the reaction Si(CH3)(N(C(CH3)(NCH3))(CH3))* → Me-amd* + SiCH3* on Ru(0001), Me-amd: N,N'-dimethylacetamidinate / harmonic transition-state theory on RPBE//rev-vdW-DF2 / decadic logarithm of the forward rate coefficient in s⁻¹ at 200 °C 12.7 / decadic logarithm of the forward rate coefficient in s⁻¹ at 300 °C 12.8 / decadic logarithm of the forward rate coefficient in s⁻¹ at 400 °C 13.0 / log₁₀(k_−1/s⁻¹), reverse step, per site with θ = 1 for each reacting adsorbate, T = 300 °C 6.5
bond scission of adsorbed MoOCl2 that gives MoOCl* and Cl* on molybdenum (321) / harmonic transition-state theory on RPBE//rev-vdW-DF2 (remark: no saddle, as the path falls straight to the products) / decadic logarithm of the forward rate coefficient in s⁻¹ at 200 °C 13.0 / decadic logarithm of the forward rate coefficient in s⁻¹ at 300 °C 13.1 / decadic logarithm of the forward rate coefficient in s⁻¹ at 400 °C 13.1 / log₁₀(k_−1/s⁻¹), reverse step, per site with θ = 1 for each reacting adsorbate, T = 300 °C 4.8